SrScAgTe3 in P21/m, (100) surface, 16.2 Å film
functional: r²SCAN
conduction band minimum below the vacuum level: 4.58 eV

Fe4Rh5Zn in P4/mmm, (110) surface, 8.4 Å film
functional: PBEsol
calculated VBM–CBM gap: 0.00 eV